DFT results

r²SCAN predicts that RhNi2Ag3 in P4/mmm has an enthalpy of formation of 0.34 eV/atom. DD-RSH-CAM gives SrTiF$_{6}$ in #166 a calculated smallest direct gap of 10.75 eV. PBEsol predicts that CaGeAs$_{2}$ in #122 has a lowest zone-center optical phonon frequency (negative if imaginary) of 46.66 1/cm. r²SCAN gives K$_{2}$ZnGeCl$_{6}$ in #146 (+3% equibiaxial strain in (10-10)) a lowest zone-center optical phonon frequency (negative if imaginary) of 29.49 1/cm.